Calculated properties

Compound	Space group	Case	Functional	Remark	Result
NbHfN2	C2/m, #12	+1.2% [100] uniaxial strain	DFT (PBE)	-	DOS within ~0.2 eV of E_F 0.345 states/eV per atom; energy relative to the unstrained structure 1.910 meV per atom; tension-positive uniaxial stress 4.473 GPa
Ga2AlScN4	R3m, #160	biaxial ε_∥ = -0.8%, (0001) plane	DFT (PBE)	-	wavenumber of the lowest-lying optical phonon at the Brillouin zone centre (negative if imaginary) 114.5 cm⁻¹; orientationally averaged electronic relative permittivity ε_r,∞ 8.205; long-wavelength index of refraction (isotropic average) 2.864
In3GaP4	P-43m	-3% uniaxial strain along [110], other dimensions held	DFT (PBE)	without LO-TO splitting	highest optical phonon frequency at Γ 331 cm⁻¹
Ti2PbBaO6	Pmm2, #25	+3% equibiaxial strain in (100), other strain components zero	DFT (PBE)	-	energy relative to the unstrained structure 11.26 meV per atom; average in-plane normal stress (+ tensile, − compressive) 3.868 GPa
WC-type NbN	P-6m2	-4.5% biaxial strain in the (0001) plane	DFT (PBE)	-	DOS within ~0.2 eV of E_F 0.089 states/eV per atom; energy relative to the unstrained structure 111.8 meV per atom; average in-plane normal stress (+ tensile, − compressive) -38.74 GPa
Al2YLaO6	I-42m, #121	biaxial ε_∥ = -2%, (001) plane	DFT (PBE)	-	effective mass of electrons 0.65 mₑ
AgSb2Au	Cmmm	at 1.5 GPa	DFT (LDA)	-	atomic volume 21.2 Å³/atom
SnTi3O8	C2/m, #12	biaxial ε_∥ = +2.4%, (001) plane	DFT (LDA)	-	harmonic average of the effective mass of holes over crystal directions 2.469 mₑ; energy relative to the unstrained structure 11.04 meV per atom; average in-plane normal stress (+ tensile, − compressive) 7.272 GPa
GaIn2P2As	Imm2, #44	-	PET-OMAD-S (machine-learned potential)	-	atomic volume 24.5 Å³/atom
galena (PbS)	Fm-3m	+4.5% uniaxial strain along [110], other dimensions held	DFT (PBE)	-	mean nearest-neighbor separation 3.004 angstrom; shortest Pb–neighbor distance in the first coordination shell 3.004 angstrom; longest Pb bond length in the first coordination shell 3.072 angstrom
InScO3	R32, #155	-	RPBE	-	shear modulus (VRH average) 62.53 GPa; Young's modulus E in the Hill approximation 164.3 GPa; C11 254.6 GPa; C12 127.4 GPa; C13 93.04 GPa
Mn2FeCo	Pmm2	-	WC	doubtful	theoretical VBM–CBM gap 0.00 eV
Na2KPS4	I-42m, #121	cell parameters taken from KAg2PS4	DFT (PBE)	-	C11 70.10 GPa; C12 41.45 GPa; C13 32.03 GPa; C33 25.28 GPa; C44 8.96 GPa
β-Si3N4	P6_3/m, #176	+3.6% [11-20] uniaxial strain	DFT (PBEsol)	-	energy relative to the unstrained structure 13.15 meV per atom; tension-positive uniaxial stress 11.43 GPa
ordered In0.25Ga0.75As	Cm, #8	-	DFT (PBEsol)	doubtful	elastic Debye temperature θ_D 295.0 K
AlIn2N2Sb	Imm2, #44	-	DFT (r2SCAN)	doubtful: it includes the strain energy of another functional's geometry	formation energy -0.13 eV per atom